reaction Si2H6* → 2 SiH3* on Co/Si-terminated CoSi(100) precovered with 2.6 acac per nm², 1.56 nm² cell, acac: acetylacetonate by harmonic transition-state theory on r²SCAN+rVV10//rev-vdW-DF2 (remark: the same calculation in rev-vdW-DF2 missed its lab check on clean surfaces' barriers; the surface itself rearranges; the layer rearranges into a higher form than its reference, and a lower one may exist; it may split as it lands; the barrier may be too high, as the path starts above the reactants' lowest state; the slab's lower magnetic state isn't used) → base-10 logarithm of the forward reaction rate constant in s⁻¹ at 200 °C -0.6, base-10 logarithm of the forward reaction rate constant in s⁻¹ at 300 °C 1.8, base-10 logarithm of the forward reaction rate constant in s⁻¹ at 400 °C 3.5
bilayer of GaSe-type GaInSe2 (Se-Ga-In-Se from the bottom) on ZrSe2 in AbC BccB stacking, sites lettered from the bottom, anions in capitals, strained to a common lattice by HSE06 on r²SCAN+rVV10 geometries (remark: not checked against measurements) → theoretical bandgap energy 1.2 eV
aqueous cleavage of the Si-O bond of SiF-O at a corner of the cube Si8O12, whose other corners bear H (a cluster model of SiO2) by water, 3 further explicit waters, in pure water, associative path by PBE0-D3(BJ)/SMD//B3LYP-D4 (remark: this method missed its lab check; in ωB97M-V/SMD it lies below a neighboring minimum, so is no barrier from that side) → Gibbs energy of activation Δ‡G for TS1 measured from the isolated reactants (formation of the Si-O bond, 25 °C) 54.6 kJ mol⁻¹
Rh(CH2CHCHCH2)Cp adsorbed on Rh(211) precovered with 7.9 NH per nm², 1.78 nm² cell by r²SCAN+rVV10//rev-vdW-DF2 (remark: the same calculation in rev-vdW-DF2 missed its lab check on clean surfaces; the slab's lower magnetic state isn't used; it binds differently on the clean surface) → change in adsorbate binding energy from the clean surface (positive = weakened, negative = strengthened) 3.19 eV
reaction MoH2Cp2* → MoH2(Cp)* + (Cp)* on Mo(321) precovered with 6.6 CO per nm², 1.67 nm² cell by optB88-vdW//rev-vdW-DF2 (remark: the same calculation in rev-vdW-DF2 missed its lab check on clean surfaces' barriers; the barrier may be too high, as the path starts above the reactants' lowest state) → apparent activation energy relative to the gas-phase reactant -2.97 eV, change in transition-state energy from the clean surface, with both energies relative to the gas 1.37 eV
copper substituted for nickel at the (011) twin boundary in MnP-structured NiSi, 1.51 solute atoms per nm² by LAK + Landauer transport (remark: the same calculation in r2SCAN missed its lab check on pure metals' clean boundaries; may not be converged) → additional specific resistance due to the solute -0.12 fΩ m², area-normalized resistance 1.76 fΩ m², mean probability of electron backscattering at the interface 49.7 %, Landauer conductance divided by cross-sectional area 0.2815 ×10¹⁵ S/m²
ordered In0.5Al0.5P (P-4m2, No. 115), Br on the P site (BrP) by r²SCAN with HSE06 band edges (remark: a further charge may be stable) → highest stable charge q 2 e, lower limit of the stable charge states 0.00 e
HF2⁻-induced cleavage of the Si-C bond of SiF3-CH2Cl in water (cluster model of an as-deposited or plasma-treated low-k film), 3 further explicit waters, etchant at 1 mol/L, associative path by r²SCAN-D4/SMD//B3LYP-D4 (remark: this method missed its lab check; the change with temperature is unreliable) → log₁₀(k_TST/s⁻¹) per bond (80 °C, [etchant] = 1 M) 1.6
NH adsorbed on Ir(100), 1.19 nm² cell by rev-vdW-DF2 (remark: lies above a mixture of thinner and denser layers in rev-vdW-DF2) → work function at a coverage of 11.8 per nm² 3.93 eV, average QTAIM (Bader) charge per adsorbate at 11.8 nm⁻² -0.54 e
amorphous InGaZnO_x (In/Ga/Zn molar ratio 3/1/1), Zn atom (bonded to 5 O; 2.32 Å from the defect) at interstitial H (charge -1; as a hydroxyl; nearest metals Zn at 2.3 Å, In at 2.4 Å, In at 2.5 Å, In at 3.0 Å and In at 3.2 Å) by HSE06 on r²SCAN geometries (remark: such values missed their lab check; a learned potential made the glass; it may ionize in a larger cell; metals trap two of the electrons, and in HSE06 such forms are almost never as stable as charge +1; the sign means little, as η is near 1) → ⁶⁷Zn quadrupolar coupling constant C_Q 17.2 MHz
clean (110) surface of GaSb, neutral C atom on Sb's site, 1.58 nm² cell by r²SCAN+rVV10 → net atomic charge of C from Bader analysis, top layer -1.24 e, Bader charge of the C atom in the second atomic layer -1.42 e, QTAIM charge of the C atom in the third atomic layer -1.38 e, net Bader charge on the C atom, fourth atomic layer -1.39 e, QTAIM charge of the C atom in the sixth atomic layer -1.38 e
O vacancy with added F near the amorphous HfO2/amorphous SiO2 interface, 2.7 Å into the amorphous HfO2 from interface 1 by TASK (remark: one site in one model; a metastable level in HSE06; the glass itself may hold the carrier; the same calculation in HSE06 missed its lab check) → ε(+1/0) − E_VBM, a-HfO2 4.38 eV
cleavage of the Si–N bond in the cluster model Si(SiH3)3–NHSiH3 of silicon-rich nitride by the anion HF2⁻ in water, 3 further explicit waters, etchant at 1 mol/L, associative path by LC-ωPBE-D3(BJ)/SMD//B3LYP-D4 (remark: this method missed its lab check; no saddle was found, so a constrained structure stands in for it) → Gibbs free energy change ΔG on going from the separated reactants to the second TS (Si–N scission) at 25 °C 14.6 kJ mol⁻¹
Si3N4/GaN(1-100) interface with a nearby nitrogen vacancy, 3.4 Å into the GaN from interface 2, at a site bonded to 4 Ga by DFT-HSE06 (remark: one site in one model; this method missed its lab check) → trap energy ET − Ev in GaN band-edge reference, vertical transition 0 → -1 3.70 eV, relaxation energy after the vertical transition from charge 0 to -1 0.74 eV, trap energy ET − Ev in GaN band-edge reference, vertical transition -1 → 0 2.20 eV, relaxation energy after the vertical transition from charge -1 to 0 0.76 eV, ΔQ = (Σ mi ΔR_i²)^½ between charge states 0 and -1 3.0 amu^½ Å
OH-terminated amorphous SiO2 (4.1 OH nm⁻²), reaction (O)2Zr(C5H5)(NMe2)* + H2O → (O)2Zr(C5H5)(OH)* + HNMe2 (co-reactant's ligand exchange; following O-H* + ZrCp(NMe2)3 → O-Zr(C5H5)(NMe2)2* + HNMe2 and then O-H* + O-Zr(C5H5)(NMe2)2* → (O)2Zr(C5H5)(NMe2)* + HNMe2; the grafted Zr is bonded to two O of the surface), 1.45 nm² cell by r²SCAN+rVV10 (remark: one patch of a glass that a learned potential made; the reference surface relaxed to a lower form) → shift in the cell's dipole toward the vacuum after the step and purge of any gaseous product, referenced to the pre-step surface 0.04 e Å
Hf0.75Zr0.25O2 in the tetragonal P42/nmc structure with Ca replacing 3.12% of the cations, charge-balanced by vacancies on 1.56% of the O sites, stress-free, one quasi-random Hf23Zr8CaO63 cell by DFT-PBEsol (remark: not checked against measurements) → shortest lattice parameter of the pseudocubic cell 5.063 Å, intermediate pseudocubic lattice constant 5.064 Å, largest pseudocubic lattice parameter 5.161 Å
gas-phase dissociative ionization e⁻ + CoEt(CO)4 → Co(CO)4 + C2H5⁺ + 2 e⁻ by r²SCAN-D4//ωB97X-D3(BJ) (remark: not checked against measurements; the double hybrid and the other functionals disagree) → reaction threshold energy from thermochemistry at 0 K 9.84 eV
protonolysis reaction Sn(CH3)4(g) + CH3OH(g) → Sn(CH3O)(CH3)3(g) + CH4(g) by ωB97M-V//ωB97X-D3(BJ) (remark: this method missed its lab check on activation energies) → enthalpy barrier at 298 K with respect to the free reactants on the singlet potential energy surface 130.4 kJ mol⁻¹
Si–C bond cleavage in the low-k organosilicate cluster model Si(OH)2F–CH3 by two HF molecules in aqueous solution, 3 further explicit waters, etchant at 1 mol/L, its parts already together, associative path by ωB97M-V/SMD//B3LYP-D4 (remark: this method missed its lab check; B3LYP-D4 and ωB97M-V disagree, so the saddle may be misplaced) → Gibbs free energy of activation ΔG‡ at 25 °C for the greatest climb from the reactants or any previously reached minimum 138.2 kJ mol⁻¹, log10 of the reaction rate per bond in 1/s from the Eyring equation at 25 °C with the preassociated etchant complex at 1 M -11.4
monoclinic HfO2 (P21/c), Na on Hf's site, charge -3, C1 symmetry, atom: the defect's Na, with 7 O as neighbours by HSE06 at r²SCAN's lattice → ωE (stiffest axis, all other atoms clamped) 284 cm-1
dissociation of adsorbed CH2C(CH2)NH into CH2C(CH2)N* and H* on Al-terminated NiAl(100) by harmonic transition-state theory on r²SCAN+rVV10//rev-vdW-DF2 (remark: the same calculation in rev-vdW-DF2 missed its lab check on barriers) → base-10 logarithm of the forward reaction rate constant in s⁻¹ at 200 °C 0.2, base-10 logarithm of the forward reaction rate constant in s⁻¹ at 300 °C 2.5, base-10 logarithm of the forward reaction rate constant in s⁻¹ at 400 °C 4.1, log₁₀(k_−1/s⁻¹), reverse step, per site with θ = 1 for each reacting adsorbate, T = 300 °C -4.2
zinc-blende Si0.5Ge0.5, pair made of B on the Si site and a Si-site vacancy (BSi–VSi), an ordered alloy, net spin 2 μB at charge -1 and 1 μB at charge -2 by DFT-HSE06 (remark: the spin is unsure; the pair isn't bound at some charges; such values missed their lab check) → reorganisation energy λ for q = -1, starting at the q = -2 equilibrium geometry 0.21 eV, Huang–Rhys factor for lattice relaxation after the charge-state change -2 → -1, evaluated in charge state -1 18, 1D effective phonon energy ħΩ, charge -1, -1/-2 CCD 12 meV, reorganisation energy λ for q = -2, starting at the q = -1 equilibrium geometry 0.14 eV, Huang–Rhys factor for lattice relaxation after the charge-state change -1 → -2, evaluated in charge state -2 15, 1D effective phonon energy ħΩ, charge -2, -1/-2 CCD 10 meV
amorphous InGaZnO_x (In/Ga/Zn molar ratio 1/1/2), O atom (neighbours Zn at 1.96 Å (which has 4 O), Zn at 2.04 Å (4 O), In at 2.15 Å (6 O), In at 2.15 Å (5 O)), defect-free, quenched sample 6, 1 eV broadening, energy scale calibrated to ZnO's measured peak by r²SCAN with a full core hole (remark: such values missed their lab check; a learned potential made the glass) → O K-edge absorption onset at a cross section of 0.25 Mb 531.61 eV, spectral centroid Ec of the oxygen K-edge absorption in the range 528 to 548 eV 538.67 eV, energy position of peak 1 of 4 in the O K-edge X-ray absorption near-edge structure 532.8 eV, O K-edge XAS peak position (peak 2 of 4) 538.1 eV, O K-edge XAS peak energy E_peak (3rd of 4) 543.9 eV, O K-edge NEXAFS peak position (4th of 4) 545.6 eV
the aqueous cleavage of the Si-Br bond of Si(SiH3)3-Br (a cluster model of silicon after a halogen's etch) by OH⁻, no further explicit waters, etchant at 1 mol/L, direct path with no adduct by PBE0-D3(BJ)/SMD//B3LYP-D4 (remark: this method missed its lab check; the change with temperature is unreliable; rough, as its top isn't a saddle; with so few waters the barrier may be far off) → log₁₀(k_TST/s⁻¹) per bond (80 °C, [etchant] = 1 M) 8.9
N_O defect near the interface between amorphous SiO2 and the amorphous InGaZnO4 beneath it, 1.1 Å into the amorphous InGaZnO4 from interface 2 by DFT-HSE06 (remark: one site in one model; the defect moves or rebonds away from this site; includes a wider rearrangement of the stack; an unsure charge correction; this method missed its lab check) → ε(+5/+4) − E_VBM, a-InGaZnO4 1.37 eV
wurtzite GaN (P63mc), B on Ga's site next to Fe on Ga's site, charge +1, spin 3, about C1 symmetry, nucleus: N with 3 Ga at 1.93 Å, 3.83 Å from the atom with the most spin by r²SCAN on HSE06 geometries (remark: a state with opposed spins is lower; not HSE06's ground state; in a test radical the isotropic part was over 25% off the all-electron value) → ¹⁴N Fermi contact hyperfine constant 9.22 MHz, ¹⁴N dipolar HFCC A_dip (A∥ = A_iso + 2A_dip) 6.05 MHz
initially clean GaAs(110) with 8.9 adsorbed HCl molecules per nm², 1.35 nm² cell by r²SCAN+rVV10 (remark: a rebuilt layer, which a real surface needn't reach; from a provisional projection) → ⟨ICOHP⟩ of H–As bonds, added H bound to 1 As -6.24 eV, avg. H-As bond order from ICOBI, added H on 1 As 0.94
rhombohedral YOF (R-3m), Be on Y's site by DFT-r2SCAN → Q_Bader(Be), q = +3 1.78 e, Q_Bader(Be), q = +1 1.77 e, Q_Bader(Be), q = -1 1.76 e
gas-phase oxidative addition WCp2 + H2O → WHCp2(OH) by ωB97M-V//ωB97X-D3(BJ) (remark: this method missed its lab check on transition metals' reaction enthalpies; strong spin-orbit coupling is left out) → reaction Gibbs energy ΔrG at 300 °C and 1 bar -41.6 kJ mol⁻¹, reaction Gibbs energy ΔrG at 400 °C and 1 bar -25.8 kJ mol⁻¹
bare Cu(111), Cl atom (bonded to Al, and to Cu of the surface; Cl-Al 2.20 Å, Cl-surface Cu 2.60 Å) of intact adsorbed Al2Cl6, coverage 1.14 per nm² by r²SCAN ΔSCF on r²SCAN+rVV10 geometries (remark: its lab check passed, but had no case like this; partly dissociated, with a bond stretched by over 18%; at best metastable, as a reacted form is lower) → BE(Cl 2p3/2) relative to the Fermi edge with single-line experimental calibration 198.55 eV
gas-phase formation of NiClI and SiH2ClI from NiCl2 and SiH2I2 via ligand exchange by CCSD(T)//ωB97X-D3(BJ) (remark: not checked against measurements) → 298 K reaction enthalpy -29.9 kJ mol⁻¹
Si-terminated TaSi2(10-12) with one Si atom in the surface plane replaced by Sc by rev-vdW-DF2 → Sc height above the topmost atoms of the clean surface 0.51 Å, distance of Sc from the ideal lattice position 0.66 Å, distance between Sc and the closest Si atom 2.69 Å, distance between Sc and the closest Ta atom 2.87 Å, Bader charge on Sc 1.09 e, largest atomic displacement in the host lattice 0.17 Å